Computed values

Q: What does r2SCAN give for Co3Al2B2 [No. 65]?
A: The near-Fermi-level density of states (DOS, window half-width ≈ 0.2 eV) is 0.615 states/eV per atom.

Task: estimate the r2SCAN result for SrAs3 [C2/m].
Answer: avg. distance from As to its 2 NNs 2.431 Å

Q: What does PBEsol give for Zr2CSi [P63/mmc]?
A: The near-Fermi-level density of states (DOS, window half-width ≈ 0.2 eV) is 0.348 states/eV per atom.

Task: estimate the LDA result for AlGa2NAs2 [No. 44] (+0.75% [100] uniaxial strain).
Answer: mean atomic volume 17.8 Å3/atom